First-principles data

1. C impurity in strained Si(001) under Bi (ε = +2.3%, Δμ_Bi = −0.48 eV): r²SCAN surface energy (E_surf) 0.927 J/m2, chemical potential for surface clearing -1.06 eV, average surface stress -0.663 N/m, absolute chemical potential offset from the nearest phase boundary 0.39 eV, segregation energy E_seg -0.0222 eV